Computed values

crystal; space group; method; volume per atom [Å3/atom]
Fe6GeY12; No. 204; r²SCAN; 24.6
CuLiSe2Tl2; No. 72; r²SCAN+rVV10; 22.9
O2Pd; No. 166; r²SCAN+rVV10; 11.4
Ag7SeTe3; No. 8; r²SCAN+rVV10; 24.1
Ca2Ge4Ni3Ru; No. 115; r²SCAN; 16.4
Bi12CaRh4; No. 204; r²SCAN+rVV10; 27.0
Br3LiNaTl; No. 11; r²SCAN+rVV10; 29.0
Rb2Y2HfSe6; C2/m; r²SCAN+rVV10; 31.1
MoFePt2; I4/mmm; r²SCAN; 14.5
Ca2Cu3Ni; No. 194; r²SCAN; 16.5
Rh4CuZnGa2; P4/mmm; r²SCAN; 13.2
S2Tb; No. 129; r²SCAN; 19.9
Br6K2LiRh; No. 164; r²SCAN+rVV10; 28.3
Bi3CuS5; C2/m; r²SCAN; 24.3
Ni3Pt2; No. 43; r²SCAN; 12.8
CuRu3Sc4; No. 123; r²SCAN; 16.4
Al3Y2; No. 43; r²SCAN; 22.6
Mn2Cr13S20; P-1; r²SCAN; 17.1
GeTaTi2; No. 123; r²SCAN; 16.4
Zr3TiRu4; Pmmm; r²SCAN; 16.6
CuGaV; No. 107; r²SCAN; 13.3
SrReO4Cl; C2/m; r²SCAN; 20.7
RbCe2Se6; Immm; r²SCAN+rVV10; 29.5
Ag3MnSc3Se8; No. 166; r²SCAN; 22.9